Calculated properties

(001)-oriented monoclinic InGaO₃ surface, thickness t = 11.8 Å by RPBE → theoretical band gap 0.7 eV; vs observed: bulk InGaO3 (β-Ga2O3 type, C2/m): band gap 3.3 eV (approximate)
(110)-oriented CsCl-type SrCd surface, thickness t = 11.2 Å by DFT-r2SCAN → mean distance to the nearest neighbour 3.372 Å, distance between the film's outermost nuclei 8.772 Å, shortest distance between two atoms 3.352 Å